{"formula": "Co4GeP3", "sg": "Pm", "xc": "r2SCAN meta-GGA", "atomic volume [Å³/atom]": 11.6}
{"formula": "Cu8P2S5", "sg": "Cm", "xc": "r2SCAN meta-GGA", "atomic volume [Å³/atom]": 15.9}
{"formula": "CsAgTe", "sg": "C2/m, no. 12", "xc": "r²SCAN+rVV10", "atomic volume [Å³/atom]": 37.5}
{"formula": "Cd2Zn2PS2Br", "sg": "P2221, no. 17", "xc": "r²SCANh", "atomic volume [Å³/atom]": 24.1}